Simulation summary

1. SrCaTe$_2$ (space group R$\bar{3}$m, No. 166): r2SCAN+rVV10 mean Bader basin volume (Sr) 20.3 Å³, mean Bader basin volume (Ca) 15.0 Å³, mean Bader basin volume (Te) 51.2 Å³
2. Y$_5$Co$_2$Zn (space group I4/mcm, No. 140): r2SCAN mean Bader basin volume (Y) 19.9 Å³, mean Bader basin volume (Co) 27.7 Å³, mean Bader basin volume (Zn) 37.6 Å³